Calculated properties

Q: What does r2SCAN meta-GGA give for NaPb₅ in Cmmm?
A: The formation energy from the elements is -0.1 eV per atom.

Task: estimate the r2SCAN meta-GGA result for Ac2Cu in R-3m.
Answer: theoretical density 7.97 g/cm^3, cohesion energy 3.72 eV per atom and DOS(E_F) 1.117 per eV per atom

Q: What does r2SCAN meta-GGA give for ThTe₂I₂ in P1̄?
A: The electron effective mass m* is 1.51 m0.

Task: estimate the r2SCAN+rVV10 result for Mg2P2Se6 in R-3 (remark: without LO-TO splitting).
Answer: highest Γ-point phonon frequency 495 cm^-1

Q: What does phonons alone in PBEsol, at 300 K give for ZrGa3 in Pm-3m?
A: The 300 K mean free path of conduction electrons is 7.4 nm.

Q: What does r2SCAN meta-GGA give for Cs₂AuCl₄ in P1̄?
A: The maximum-to-median ratio of the three plasma frequency components, calculated with r2SCAN is 13.8.

Q: What does r2SCAN+rVV10 give for KBS2 in R-3c?
A: The total magnetic moment per atom is 0.0 μ_B/atom.

Task: estimate the r2SCAN meta-GGA result for ε-Ti₂N in P4₂/mnm.
Answer: ρ_ph(300 K) along the best-conducting direction (r2SCAN) 13.01 μΩ·cm

Task: estimate the DFT (PBEsol) result for SrZn₂Sn₂ in I4/mmm (wavelength: 800, thickness: 10).
Answer: chroma C* 5, solar absorption efficiency of a flat surface 34 %, visible light transmittance of a film 10 nm thick 19 %, hyperbolic window width ΔE 0.44 eV and polarization contrast in reflectance at 800 nm 15 points

Task: estimate the HSE06 hybrid DFT result for AgMoO₂(AsO₄) in Pnma.
Answer: theoretical energy gap 3.2 eV

Q: What does r2SCAN with the coupling to phonons give for CaMgRhH6 in F-43m?
A: The linear specific heat coefficient at the r2SCAN level is 10.55 mJ/(mol K²).

Task: estimate the r2SCAN meta-GGA result for BeBC3N3 in R3m.
Answer: ion-clamped dielectric constant 3.00, frequency of the lowest Γ-point optical mode 123 cm^-1 and ω_max(Γ) with LO–TO splitting 2284 cm^-1

Q: What does r2SCAN+D4 give for Cd(OH)₂ in Cm?
A: The total magnetic moment per atom is 0.0 μ_B/atom.

Q: What does HSE06 hybrid DFT give for FeN in F-43m?
A: The formation energy from the elements is -0.2 eV per atom.

Task: estimate the r2SCAN+rVV10 result for KMgP in P4/nmm.
Answer: theoretical Kane energy parameter of the lowest vertical band-to-band transition 5.63 eV

Task: estimate the r2SCAN+rVV10 with independent particles and G0W0's gap, at long wavelengths result for Cs2SCl5 in P4/mmm (gap: G0W0, wavelength: 589, thickness: 500).
Answer: independent-particle refractive index in the long-wavelength limit 2.05 and long-wavelength birefringence in the independent-particle approximation 0.328